Li2C2O4·10H2O in P-1 / r2SCAN+rVV10 / density: 1.55 g/cm³ / energy above competing phases: 30 meV/atom / cohesive energy: 3.96 eV/atom
WOs3 in P63/mmc, (10-13) surface / r2SCAN / surface energy: 3.38 J/m2
Mg2V3O8 in P63mc / r2SCAN+U / calculated least direct gap: 0.94 eV
Li22Cu4O13 in C2/m / r2SCAN / energy of formation: -1.75 eV/atom
Gd2HfO5 in Cmcm / r2SCAN / energy of formation: -3.73 eV/atom
ZrV2O5 in P21/c / r2SCAN+U / energy of formation: -2.97 eV/atom
ZrCoSi in P4/nmm / r2SCAN / volume: 14.9 Å³/atom
TiTaCr in Cmmm / r2SCAN / calculated band gap: 0.00 eV
CuAlSn2P4 in I-4 / r2SCAN+rVV10 / density: 4.30 g/cm³ / cohesive energy: 3.90 eV/atom
SrCaHf2O6 in Pmc21 / r2SCAN / density: 7.31 g/cm³ / energy above competing phases: 10 meV/atom / cohesive energy: 7.01 eV/atom
Na3RhO2 in Ibam / r2SCAN / energy of formation: -1.06 eV/atom
cubic dititanium carbide(1 0 0) surface / r2SCAN / surface energy: 2.06 J/m2
W2S5 in Amm2 / r2SCAN+rVV10 / volume: 20.2 Å³/atom
Cu4ZnO3 in R-3m / r2SCAN / energy of formation: -0.70 eV/atom
Rb2(NH2)Cl in Pbcm / r2SCAN+rVV10 / energy of formation: -1.05 eV/atom
Zr3W2N3 in P4/nmm / r2SCAN / volume: 13.1 Å³/atom
AlTi3N5 in C2/m / r2SCAN / density: 4.29 g/cm³ / energy above competing phases: 115 meV/atom / cohesive energy: 6.20 eV/atom / states at Fermi level: 0.10 per eV per atom
InHf3N5 in P21/m / r2SCAN / volume: 13.0 Å³/atom
LaAlGeS5 in P21/c / r2SCAN+rVV10 / volume: 23.8 Å³/atom
Mn5BeB2 in I4/mcm / r2SCAN / net moment: 1.15 μB/atom
SrMgIn2O5 in C2/m / r2SCAN / calculated least direct gap: 2.34 eV
K2MoCrAs2 in P-6, double counting: fixed, bands: r2scan, kelvin: 600 / r2SCAN+DMFT at 600 K with a fixed double counting / magnetic ions' share of the states at the poorer edge of the gap by DMFT, taken as 0 if there is no gap or a wide band sets it: 0.00 %
In2F3 in C2/m / r2SCAN+rVV10 / shear modulus: 19 GPa / Young's modulus: 48 GPa
Tl2MoO6 in C2/c / r2SCAN / density: 8.46 g/cm³ / energy above competing phases: 16 meV/atom / cohesive energy: 4.33 eV/atom
Ba2NiThO6 in C2/m / r2SCAN / net moment: 0.00 μB/atom
OsTcTe4 in P21/c / r2SCAN / calculated band gap: 0.00 eV
ZrTiMnFe3 in R3m, double counting: fixed, bands: r2scan, kelvin: 600 / r2SCAN+DMFT at 600 K with a fixed double counting, paramagnetic / paramagnet's gap by DMFT: 0.0 eV / paramagnet's largest lasting local moment along one axis by DMFT: 1.04 μB / largest instantaneous local moment along one axis by DMFT: 2.30 μB
CoNi2Ge2 in P21/m / r2SCAN (remark: the magnetic order is undecided) / largest atomic moment: 1.96 μB / magnetisation: 0.33 T / size of the spin polarisation at Fermi level: 24 % / lead of parallel spins over the best other order: 0.0 meV per magnetic atom
Nb3Fe8Zn in P3m1 / r2SCAN / lowest plasma frequency of any direction: 1.38 eV / highest plasma frequency of any direction: 1.56 eV / plasma frequency along a: 1.56 eV / plasma frequency along b: 1.56 eV / plasma frequency along c: 1.38 eV / root-mean-square Fermi velocity: 1.28 10⁵ m/s
RhPd2 in R-3m / r2SCAN / energy of formation: 0.08 eV/atom
LuYVMnC3 in Cm / r2SCAN / volume: 13.6 Å³/atom
tialite (dialuminium titanium pentaoxide) / r2SCANh / calculated band gap: 4.44 eV